Calculations on the Ga_Si substitutional defect near the Si₃N₄/Al₀.₂₅Ga₀.₇₅N interface, polar-face model (1.9 Å into the amorphous Si3N4 from interface 1, the metal face, (0001), of Al0.25Ga0.75N against Si3N4, at a site bonded to 4 N) with HISS (remark: one site in one model; a metastable level in HSE06; the defect moves or rebonds away from this site; the same calculation in HSE06 missed its lab check) yield an ε(0/-1) − E_VBM, Al₀.₂₅Ga₀.₇₅N of 1.38 eV.